Crystal & Space group & Case & measured & Functional & Remark & Result \\
\hline
2H-WSe2 & - & -4.5% biaxial strain parallel to (0001) & unstrained WSe2 (P63/mmc): static permittivity 16 (in the basal plane) & PBE+D3(BJ) & - & static εr 14 \\
WSiC2 & P3m1, No. 156 & - & - & PET-OMat-S (machine-learned potential) & without LO-TO splitting & highest-frequency Γ mode without LO–TO splitting 769 1/cm \\
Cs2SBrF6 & Fm-3m, No. 225 & - & - & DFT-LDA & - & density of electronic states g(E) within roughly 0.2 eV on either side of the Fermi level 0.406 states/eV per atom \\
SiSn & P63mc & - & - & optB88-vdW & - & lowest optical phonon frequency at Γ (imaginary shown as negative) 46.16 1/cm \\
ordered GaTe0.5S0.5 & R-3m, No. 166 & -1% biaxial strain parallel to (10-10) & - & PET-OMat-S (machine-learned potential) & - & volume per atom 22 Å³ per atom \\
ordered MoS0.5Se1.5 & - & ultrathin sheet, ε_biax = +0.75% in plane & - & rSCAN & doubtful & valence band maximum below the vacuum level 6.0 eV \\
cotunnite HfO2 & Pnma & at 1.5 GPa & HfO2 (phase not stated) at ambient pressure: smallest direct gap 5.9 eV & PBE0@PBE & - & computed Eg^dir 5.848 eV \\
ScTaMo2 & P2/m, No. 10 & +1% biaxial strain parallel to (001) & - & PET-OMAD-S (machine-learned potential) & - & strain energy Es 2.477 meV atom⁻¹; average in-plane normal stress (+ tensile, − compressive) 2.270 GPa \\
Pd2AuIn & Fm-3m, No. 225 & 2.5 GPa & - & DFT-LDA & - & volume per atom 16 Å³ per atom \\
Ti4GeC3 & P-43m & - & - & GFN1-xTB (tight binding) & - & GH 22.25 GPa; Young's modulus (Voigt–Reuss–Hill average) 62.43 GPa; second-order elastic constant C11 133.1 GPa; second-order elastic constant C12 94.34 GPa; second-order elastic constant C44 24.40 GPa; Poisson's ratio (Voigt–Reuss–Hill average) 0.403 \\
InVO4 & I41/a, No. 88 & +1.5% [110] uniaxial strain & unstrained InVO4 (phase not stated): density 4.61 g/cm³ (crystalline phase) & DFT (PBEsol) & - & lattice parameter c 10.86 Å; theoretical density 5.813 g/cm³; average nearest-neighbor distance ⟨dNN⟩ 1.816 Å; smallest first-neighbour distance of vanadium 1.726 Å; longest V–neighbour distance in the first coordination sphere 1.743 Å; mean lateral strain ε_lat -0.659 % \\
Mn3Pt3Ni2 & P4mm, No. 99 & - & - & DFT-LDA & not the ground state & density of electronic states g(E) within roughly 0.2 eV on either side of the Fermi level 1.374 states/eV per atom; spin polarization near the Fermi level -2.46 %; maximum atom-resolved spin moment 2.821 μ_B \\